Calculated properties

Q: What does DFT (r2SCAN) give for Ga replacing Au (site 3 of 3) in Au5Ag in P-6m2 (20% Ga substitution)?
A: The density of states within about 0.4 eV of the Fermi level is 0.265 states/eV per atom.